DD-PBE0 on HSE06 geometries gives the boron–hafnium complex ($\mathrm{B_{Al}}$–$\mathrm{Hf_{Al}}$) in aluminum nitride (AlN) (charge 0, spin 1/2, about C1 symmetry, nucleus: N with 1 B at 1.58 Å, 2 Al at 1.94 to 1.95 Å and 1 Hf at 2.09 Å, 2.09 Å from the atom with the most spin) an isotropic ¹⁴N hyperfine coupling a of 18.4 MHz, an axial ¹⁴N hyperfine coupling b (A∥ = a + 2b) of 1.77 MHz, a quadrupole coupling eQVzz/h of ¹⁴N of -1.61 MHz and a net spin on the atom (in its Voronoi cell) of 0.061 electrons.